DFT results

Calculations on Ga15Al9Se12P2S10 [Cm] (close pair) with r2SCAN+D3(BJ) yield an E_int of the pair (< 0 for attraction) of -1.030 eV.

Calculations on Cu₂P [Fm-3m] with BLYP (remark: doubtful: it includes the strain energy of another functional's geometry) yield a heat of formation of 0.01 eV per atom.

With DFT (PBEsol), we obtain for the Sc_{Y}⁰ defect (site 1 of 4) in ordered Y₃Sc₀.₅Al₀.₅N₄ [P2/m] (32-atom host supercell) a computed occupied-unoccupied gap of 0.169 eV and a computed maximum gap around the Fermi energy of 0.216 eV.

Calculations on the Ba₃Sr₃Ca(0001) surface [P6₃/m] (film thickness 6.9 Å) with DFT (PBEsol) yield a D(E) averaged from about 0.2 eV below to about 0.2 eV above EF of 1.990 states/eV per atom.